Computed values

A surface Zn atom (bonded to 4 O, and to O of the adsorbate; 1.1 Å below the adsorbate-free surface's top heavy atom; one of 2 alike) beside the adsorbed product of the step OH* + EtOH → OEt* + H2O on hydroxyl-covered wurtzite-type ZnO(0001) bearing 5.6 bridge-bonded OH groups per square nanometer (θ = 0.92 nm⁻²) was studied in PBEsol ΔSCF on r2SCAN+rVV10 geometries (remark: the slab has an unscreened polarization field; the slab's own field lowers the top's lines by roughly 0.2 eV against the substrate's; its calibration, in a metal, may not carry over; the product may have lower forms), where its Zn 2p3/2 binding energy (referenced to the vacuum level of the adsorbate-free surface, calibrated to one measured line) equals 1024.39 eV.